Simulation summary

With r2SCAN, we obtain for PbTiBa₂O₆ (space group Amm2, no. 38) (ε_biax = +1.5% in the (001) plane) an energy relative to the unstrained cell of 4.896 meV/atom and a mean in-plane stress, positive in tension of 3.773 GPa.
With PBEsol, we obtain for TaCuS₃ (space group Pnma, no. 62) (ε_biax = +1.5% in the (001) plane) an energy relative to the unstrained cell of 2.971 meV/atom and a mean in-plane stress, positive in tension of 1.739 GPa.
With MACE-MPA-0 (machine-learned potential), we obtain for Mg2Zn3O5 (space group Imm2) (-3% uniaxial strain along [100]) an energy relative to the unstrained cell of 4.586 meV/atom and a uniaxial stress, positive in tension of -4.028 GPa.
Calculations on Sn₂Au₂CuAg (space group Cmcm, no. 63) (ε_biax = +2.4% in the (001) plane) with PBEsol (remark: doubtful) yield an energy relative to the unstrained cell of 10.60 meV/atom.
Calculations on ordered In₀.₅Al₀.₅N (space group P3m1, no. 156) (ε_biax = -1% in the (0001) plane) with PBE yield an energy relative to the unstrained cell of 2.625 meV/atom and a mean in-plane stress, positive in tension of -3.146 GPa.
Calculations on Sn7Si5 (space group P3m1) (-3% biaxial strain in the (0001) plane) with LAK (remark: doubtful) yield an energy relative to the unstrained cell of 21.34 meV/atom.
Calculations on AlInPSb (space group P4̄m2, no. 115) (uniaxially strained by -3% along [100]) with WC yield an energy relative to the unstrained cell of 6.545 meV/atom and a uniaxial stress, positive in tension of -2.457 GPa.
Calculations on Mo2N (space group R-3m) (-0.75% uniaxial strain along [0001]) with MACE-MPA-0 (machine-learned potential) yield an energy relative to the unstrained cell of 0.558 meV/atom and a uniaxial stress, positive in tension of -2.038 GPa.
Calculations on ordered InSe₀.₇₅S₀.₂₅ (space group P3m1, no. 156) ([112̄0], [0001] shear strain component = +6.75%) with r²SCAN+D3(BJ) yield an energy relative to the unstrained cell of 3.027 meV/atom and a shear stress of 0.415 GPa.
With MACE-MPA-0 (machine-learned potential), we obtain for Ni₂CoSi₆ (space group Immm, no. 71) (ε_biax = -1.6% in the (001) plane) an energy relative to the unstrained cell of 6.488 meV/atom and a mean in-plane stress, positive in tension of -5.074 GPa.
With PET-OMAD-S (machine-learned potential), we obtain for CuLaOTe (space group P4/nmm, no. 129) ([110], [001] shear strain component = +6.75%) an energy relative to the unstrained cell of -0.616 meV/atom and a shear stress of 0.788 GPa.
With PBE+D3(BJ), we obtain for SnMo₃S₄Se₄ (space group Pmm2, no. 25) (ε_biax = -0.75% in the (010) plane) (remark: doubtful) an energy relative to the unstrained cell of 1.248 meV/atom.
Calculations on Tl2Ga2SeTe3 (space group Fmm2) (+0.75% uniaxial strain along [100]) with MACE-MPA-0 (machine-learned potential) yield an energy relative to the unstrained cell of 0.324 meV/atom and a uniaxial stress, positive in tension of 0.450 GPa.
Calculations on SnSi₅C₆ (space group P3m1, no. 156) (ε_biax = +2.4% in the (0001) plane) with PBE+D3 (remark: doubtful: it includes the strain energy of another functional's geometry) yield an energy relative to the unstrained cell of 22.37 meV/atom.
With MACE-MPA-0 (machine-learned potential), we obtain for Pd₂PtCoSi₄ (space group Pm, no. 6) (uniaxially strained by -1% along [010]) an energy relative to the unstrained cell of 0.375 meV/atom and a uniaxial stress, positive in tension of -0.846 GPa.
Calculations on wurtzite AlP (space group P6₃mc, no. 186) (under uniaxial strain of +2% in the [11̄00] direction, other dimensions fixed) with GFN1-xTB (tight binding) yield an energy relative to the unstrained cell of 3.182 meV/atom and a uniaxial stress, positive in tension of 2.311 GPa.
Calculations on β-TaNO (space group P21/c) (+0.75% uniaxial strain along [100]) with PET-MAD-S 1.6 (machine-learned potential) yield an energy relative to the unstrained cell of 0.636 meV/atom and a uniaxial stress, positive in tension of 2.567 GPa.
Calculations on NbTaAsP (space group Pmm2, no. 25) (ε_biax = +0.75% in the (001) plane) with r2SCAN yield an energy relative to the unstrained cell of 2.040 meV/atom and a mean in-plane stress, positive in tension of 2.774 GPa.
Calculations on Hf₂ZrBa₃O₉ (space group P4/mmm, no. 123) (uniaxially strained by -3% along [001]) with PET-MAD-S 1.6+D3(BJ) (machine-learned potential) yield an energy relative to the unstrained cell of 14.05 meV/atom and a uniaxial stress, positive in tension of -10.70 GPa.
Calculations on TiO₂-II (space group Pbcn, no. 60) (ε_biax = -1% in the (100) plane) with rigid-ion Morse (force field) yield an energy relative to the unstrained cell of 2.759 meV/atom and a mean in-plane stress, positive in tension of -4.291 GPa.
Calculations on Al₃P₂As (space group P3m1, no. 156) ([11̄00], [112̄0] shear strain component = +4.5%) with PBEsol yield an energy relative to the unstrained cell of 6.419 meV/atom and a shear stress of 2.149 GPa.
With PBEsol, we obtain for MoTiCaO₆ (space group P312, no. 149) (uniaxially strained by +1% along [0001]) an energy relative to the unstrained cell of 0.257 meV/atom and a uniaxial stress, positive in tension of 0.924 GPa.
Calculations on a sheet of Pt2SSe3 (+1.2% biaxial strain in its plane) with PET-OMat-S (machine-learned potential) yield an energy relative to the unstrained cell of 2.930 meV/atom and a mean in-plane stress, positive in tension of 0.971 N/m.
With PBE, we obtain for Ge2BiSbTe5 (space group Cm) (+3% biaxial strain in the (010) plane, other dimensions held) an energy relative to the unstrained cell of 8.355 meV/atom and a mean in-plane stress, positive in tension of 1.174 GPa.
With CHGNet 0.3.0 (machine-learned potential), we obtain for gamma-Si₃N₄ (space group Fd3̄m, no. 227) (ε_biax = -1% in the (001) plane) an energy relative to the unstrained cell of 2.343 meV/atom and a mean in-plane stress, positive in tension of -4.623 GPa.
Calculations on Ag3CuAl8 (space group C222) (+1.6% biaxial strain in the (001) plane, other dimensions held) with PET-OMAD-S (machine-learned potential) yield an energy relative to the unstrained cell of 5.135 meV/atom and a mean in-plane stress, positive in tension of 2.969 GPa.
Calculations on 1T-HfS₂ (space group P3̄m1, no. 164) (ε_biax = +2% in the (0001) plane) with PET-OMat-S+D3(BJ) (machine-learned potential) yield an energy relative to the unstrained cell of 8.770 meV/atom and a mean in-plane stress, positive in tension of 3.213 GPa.
Calculations on ordered HfS₀.₅Se₁.₅ (space group P3m1, no. 156) (biaxially strained by -1.5% in the (0001) plane, cell otherwise fixed) with LDA yield an energy relative to the unstrained cell of 4.792 meV/atom and a mean in-plane stress, positive in tension of -2.121 GPa.
With PBEsol, we obtain for Ge₂ZrTiO₆ (space group R3m, no. 160) (under uniaxial strain of +2.4% in the [0001] direction, other dimensions fixed) an energy relative to the unstrained cell of 2.664 meV/atom and a uniaxial stress, positive in tension of 3.053 GPa.
Calculations on AgAu₂Co (space group C2/m, no. 12) (uniaxially strained by +1.6% along [100]) with EAM (force field) yield an energy relative to the unstrained cell of 1.515 meV/atom and a uniaxial stress, positive in tension of 1.909 GPa.
With PBE+D3, we obtain for AlGaN2 (space group P4/mmm) (+1% uniaxial strain along [110], other dimensions held) an energy relative to the unstrained cell of 1.039 meV/atom and a uniaxial stress, positive in tension of 3.615 GPa.
Calculations on D022 Al₃Ta (space group I4/mmm, no. 139) (under uniaxial strain of +2% in the [001] direction, other dimensions fixed) with EAM (force field) yield an energy relative to the unstrained cell of 2.339 meV/atom and a uniaxial stress, positive in tension of 2.243 GPa.